Simulation summary

| formula | space group | method | remark | result |
|---|---|---|---|---|
| Sr2AuIn3 | Cm | PET-OMat-S (machine-learned potential) | - | Hill-averaged shear modulus G_H 19.23 GPa; E_Hill 49.62 GPa; ν_H 0.290; v_L (polycrystal) 3.079 km s⁻¹; isotropic aggregate V_S 1.675 km s⁻¹; Debye temperature Θ_D from the average sound velocity 181.2 K |
| NbZn2Ga | P4/mmm | SevenNet-l3i5 (machine-learned potential) | - | Hill-averaged shear modulus G_H 41.03 GPa; E_Hill 110.9 GPa; c11 178.2 GPa; c12 118.2 GPa; c13 97.31 GPa; c33 147.8 GPa |
| MoNi3 | Pm-3n | DFT-PBEsol | - | Hill-averaged shear modulus G_H 43.04 GPa; E_Hill 122.2 GPa; relative energy E_rel (reference: I4/mmm structure) 38.69 meV/atom; ν_H 0.419 |
| AgTlTe | P-6m2 | PET-OMat-S (machine-learned potential) | - | Hill-averaged shear modulus G_H 9.72 GPa; E_Hill 25.93 GPa; relative energy E_rel (reference: Pnma structure) 15.74 meV/atom; ν_H 0.333; v_L (polycrystal) 2.244 km s⁻¹; isotropic aggregate V_S 1.122 km s⁻¹ |
| AgAuNi10 | C2/m | DFT-r2SCAN | doubtful | Hill-averaged shear modulus G_H 77.34 GPa; E_Hill 203.5 GPa; largest normal-mode wavenumber at the simulation cell's Brillouin-zone center 278.3 cm-1; ΔE_mix vs. Cmmm AuNi5 and Cmmm AgNi5 -5.259 meV/atom; ν_H 0.316; v_L (polycrystal) 5.221 km s⁻¹ |
| BaLaPd2Sb2 | P-3m1 | PET-OMat-S (machine-learned potential) | - | Hill-averaged shear modulus G_H 20.20 GPa; E_Hill 54.63 GPa; c11 112.4 GPa; c12 78.50 GPa; c13 38.15 GPa; c33 65.26 GPa |
| ordered RbMg0.5Zn0.5F3 | Fm-3m | DFT-PBEsol | - | Hill-averaged shear modulus G_H 41.29 GPa; E_Hill 104.9 GPa; c11 126.5 GPa; c12 51.25 GPa; c44 43.91 GPa |
| Ti3Zn2In | P4/mmm | MACE-MPA-0 (machine-learned potential) | - | Hill-averaged shear modulus G_H 49.47 GPa; E_Hill 128.5 GPa; c11 163.4 GPa; c12 64.46 GPa; c13 94.25 GPa; c33 124.8 GPa |